DFT results

compound	symmetry	case	theory	result
Ba3Sr3Mn2N6	P-6	+4.5% biaxial strain in the (0001) plane, other dimensions held	PET-OMat-S (machine-learned potential)	strain energy per atom 12.65 meV atom⁻¹; half-trace of the in-plane stress tensor (compression negative) 1.660 GPa
ZnWO4	P2/c	-2% biaxial strain in the (100) plane	PBE	strain energy per atom 7.171 meV atom⁻¹; half-trace of the in-plane stress tensor (compression negative) -4.841 GPa
Ga2CaAs2	R-3m, No. 166	-1% strain applied along the [11-20] axis	PET-OMAD-S (machine-learned potential)	strain energy per atom 0.728 meV atom⁻¹; uniaxial stress (tension positive) -1.014 GPa
MgIn2HfO6	P-3m1	+0.75% uniaxial strain along [11-20]	r2SCAN	strain energy per atom 0.276 meV atom⁻¹; uniaxial stress (tension positive) 0.942 GPa